## Nb4AlGeC2 (space group P-6m2)
LDA results
remark: doubtful: it includes the strain energy of another functional's geometry
formation energy: -0.60 eV/atom

## CsK3Pb4O6 (space group R3)
r2SCAN+rVV10 results
CBM effective mass: 0.52 m_0

## In3Ga (space group Pm-3m)
LDA results
formation energy: 0.06 eV/atom

## Li6TePo2 (space group Immm)
optB88-vdW results
volume per atom: 24.6 A^3/atom

## CdHgZn4Se2Te4 (space group C2)
MACE-MPA-0 (machine-learned potential) results
volume per atom: 30.0 A^3/atom

## InAuSb2 (space group Pmm2)
HSE06 results
remark: doubtful: the cells may differ in a second way, such as a distortion that only some of them made, so their differences needn't come from the stated change
formation energy: 0.03 eV/atom

## SrSiN2 (space group I-42d)
AM05 results
remark: doubtful: it includes the strain energy of another functional's geometry
formation energy: -1.17 eV/atom

## Ti2MoNi (space group P4/mmm)
r²SCAN results
density ρ: 7.130 g/cm^3
average nearest-neighbour interatomic distance: 2.663 Å
lattice parameter along the a axis: 3.111 Å
c-axis lattice parameter: 6.026 Å
average of the 14 shortest interatomic distances from the Ni site: 2.839 Å